Computed values

- monoclinic ScAlO3(100) surface (C2/m), t_film = 12.3 Å: SevenNet-l3i5 (machine-learned potential) surface energy γ 0.55 J/m2
- rock-salt BaO (Fm-3m): HSE06 hybrid DFT calculated largest eigenvalue gap in the neighborhood of the Fermi level 3.350 eV, calculated E_LUMO − E_HOMO 3.350 eV [observed: band gap 4.2 eV (single crystal)]
- MnSn2 (I4/mcm): DFT (PBE) average DOS within approximately ±0.2 eV of the Fermi level 0.493 states/eV per atom, DOS spin polarization near EF -27.08 %, maximum local spin moment 2.619 Bohr magnetons [observed: ordered moment 2.33 μB (for Mn)]
- MgZnO2 (Pmc21), (010) surface, 5.6 Å film: PET-OMat-S+D3(BJ) (machine-learned potential) surface energy γ 1.47 J/m2
- rhombohedral InGaTe2(11-20) surface (R-3m), t_film = 4.3 Å: PET-MAD-S 1.6 (machine-learned potential) surface energy γ 0.15 J/m2
- triclinic MoTe4Br (P-1): DFT (PBE) calculated electronic band gap 0.82 eV
- InSb, (100)-oriented slab, ≈8 Å thick, Sb → As substitution at the outermost Sb sites: DFT (PBE) average DOS within approximately ±0.2 eV of the Fermi level 0.501 states/eV per atom
- beta-SiC(110) surface, H-terminated 9.2 Å slab: PBE0@PBE calculated electronic band gap 3.63 eV [observed: bulk SiC (β (cubic, diamond-type), F-43m): band gap 2.2 eV]
- trigonal WAlN2 (P3m1): DFT (PBEsol) average DOS within approximately ±0.4 eV of the Fermi level 0.554 states/eV per atom
- trigonal Ti3Al3Si2C4 (P3m1): DFT (PBE) average DOS within approximately ±0.4 eV of the Fermi level 0.225 states/eV per atom
- monoclinic SnGa4Se7 (Pc), neutral vacancy on the Se sublattice (VSe) (site 6 of 7), 24-atom cell, μi = μi(pure element): WC (remark: doubtful: it includes the strain energy of another functional's geometry) formation enthalpy 2.07 eV
- rhombohedral TiTaC2(11-20) surface (R-3m), t_film = 7.7 Å: r²SCAN+SOC average DOS within approximately ±0.2 eV of the Fermi level 0.326 states/eV per atom
- rhombohedral GaP(11-20) surface (R-3m), t_film = 3.9 Å: PBE+D3(BJ) calculated minimum direct energy gap 0.827 eV [observed: bulk GaP (phase not stated): smallest direct gap 2.76 eV (first direct optical transition)]
- trigonal SnSi3C4 (P3m1): DFT (PBEsol) cell volume per atom 11.7 Å³ per atom
- wurtzite AlAs(11-20) surface (P6_3mc), t_film = 6.1 Å: HSE06 hybrid DFT calculated minimum direct energy gap 2.054 eV [observed: bulk AlAs (F-43m): smallest direct gap 2.9 eV (300 K)]
- tetragonal Ti2AgCu(110) surface (P4mm), t_film = 8.9 Å: DFT (PBEsol) electron work function 4.39 eV
- monoclinic Cs2O6BrCl(010) surface (Cm), t_film = 6.4 Å: HSE06@PBE conduction band minimum below the vacuum level 1.51 eV
- HfSnSe4, 2D form: DFT (PBE) lattice parameter a 3.789 Å, unit-cell parameter b 6.726 Å, average nearest-neighbour interatomic distance 2.705 Å, separation of the outermost nuclei along the surface normal 3.177 Å, average distance from Se to its 3 nearest neighbors 2.725 Å
- monoclinic MgSn2O3(010) surface (P2_1/m), t_film = 4.0 Å: PBE0@PBE calculated electronic band gap 4.19 eV
- GaSb, neutral vacancy on the Ga sublattice (VGa), 32-atom host supercell: PW91 (remark: doubtful) total magnetic moment per cell 0.001 Bohr magnetons, maximum local spin moment 0.000 Bohr magnetons
- TiN(110) surface, t_film = 4.5 Å: rev-vdW-DF2 average DOS within approximately ±0.2 eV of the Fermi level 0.582 states/eV per atom
- orthorhombic ZrTiSi4(110) surface (F222), t_film = 4.3 Å: optB88-vdW (remark: doubtful) average DOS within approximately ±0.2 eV of the Fermi level 0.403 states/eV per atom
- monoclinic Pb3ZrHf2O9 (Cm): DFT (PBEsol) ΔEf -2.56 eV per atom
- monoclinic W2Se3S (Cm): r²SCAN+D3(BJ) mean layer spacing 6.474 Å